{"compound": "tritantalum pentanitride", "space_group": "Cmcm", "system": "Er_Ta, on the 4c site with 6 N neighbours at a mean 2.08 Å", "method": "HSE06", "remark": "this charge state isn't settled", "d_min(Er–N), q = -2 [angstrom]": 2.20, "displacement of Er from the lattice site in charge state -2 [angstrom]": 0.00}